DFT results

## TiMoSi4 (F222), Nb substituting for Mo, 1 in 6
LDA results
remark: doubtful: it includes the strain energy of another functional's geometry
energy of substitution: -0.26 eV